DFT results

When an O atom (bonded to 1 In and 2 Zn at 1.93 to 2.00 Å) in amorphous indium gallium zinc oxide with an atomic ratio of In:Ga:Zn = 1:3:6 (quenched sample no. 8, free of defects) is calculated with r²SCAN with semicore states (remark: such values missed their lab check; a learned potential made the glass), the ¹⁷O QCC (C_Q) is 4.96 MHz. We ran DD-RSH-CAM on Ag on Zr's site in HfZrO4 (P-1) (an ordered alloy) and found that its Ag–O nearest-neighbour bond length for charge +1 is 1.94 Å, its distance of the Ag atom from the lattice site, charge +1 is 0.64 Å, its Ag–O nearest-neighbour bond length for charge -1 is 1.93 Å, its distance of the Ag atom from the lattice site, charge -1 is 0.75 Å, its Ag–O nearest-neighbour bond length for charge -2 is 2.06 Å and its distance of the Ag atom from the lattice site, charge -2 is 0.50 Å. We ran optB88-vdW on rev-vdW-DF2 geometries on an ordered monolayer of the carboxylic acid C13H10O2 (R-COOH → RCOO* + H*, R = biphenyl-4-yl, H* on a surface anion) on adsorbate-free AlN(10-10) (areal density 4.32 nm⁻², 2-molecule supercell) (remark: not checked against measurements) and found that its energy of reaction per attached molecule starting from the unfunctionalised substrate and the gas (negative if downhill) is -5.12 eV. When an O atom (bonded to 2 In and 2 Zn; 3.59 Å from the defect) at interstitial H (charge -1; as H on metal; nearest metals Zn at 1.6 Å, In at 1.9 Å, Zn at 2.7 Å, Zn at 3.0 Å and Zn at 3.1 Å) in amorphous In-Zn-O with In:Zn = 1:3 is calculated with r2SCAN (remark: not checked against measurements; a learned potential made the glass; usually not the lowest form at this charge; without the cell's charged background, about 0.2 eV higher per unit of positive charge; with the core hole its sign may differ), the initial-state O 1s core-level shift (CLS) from the mean O binding energy in the defect-free film is -0.07 eV and the O 1s binding energy shift in the initial-state approximation, relative to the same atom without the defect is -0.03 eV. When vacancy-assisted platinum migration in niobium nitride (Nb2N) (P-31m) (substituting for Nb, as a complex with a vacant Nb site) is calculated with optB86b-vdW on r²SCAN geometries (remark: not checked against measurements; activation energies built on it missed their lab check), the barrier to migration parallel to the (001) plane is 3.02 eV, the E_m (3D), upper bound is 3.08 eV and the E_saddle,max (solute hops) − E_min (solute–vacancy pair) is 0.89 eV. We ran PBEsol ΔSCF on HSE06 geometries on an O atom (bonded to 1 H at 0.97 Å and 2 In at 2.09 to 2.13 Å; bonded to the added H; 0.9 Å into the amorphous InGaZnO4 from the interface) at a Ga vacancy with added 2 H (charge +1; 2.1 Å into the amorphous InGaZnO4 from the interface) in a stack of amorphous InGaZnO4 capped with amorphous SiO2 (remark: atoms' shifts narrowly missed their lab check; one small model of the interface; includes a wider rearrangement of the stack; an unsure alignment; atoms move off their sites) and found that its ΔBE (O 1s, same atom, with defect minus without) is 1.49 eV, its O 1s initial-state shift referenced to the same atom without the defect is 0.80 eV and its final-state contribution to the O 1s core-level shift relative to the same atom without the defect is 0.69 eV. We ran RPBE//rev-vdW-DF2 on the elementary step Al(CH3)2Cl* → Al(CH3)2* + Cl* on the Al termination of Al3Ta(110) at 5.7 nm⁻² I precoverage (surface cell area 1.4 nm²) (remark: the layer rearranges into a higher form than its reference, and a lower one may exist; the clean surface was searched harder than the layer; it binds differently on the clean surface; the clean surface's value is doubtful) and found that its transition-state energy relative to that on the clean surface, both referenced to the gas phase is 0.77 eV. We ran ωB97M-V//r²SCAN+rVV10 on the etch reaction BaF2(s) + 2 H2(g) → BaH2(g) + 2 HF(g) of BaF2(s) (Fm-3m) (remark: only r2SCAN+rVV10 has a lab check's verdict) and found that its overall reaction energy per removed atom is 8.80 eV.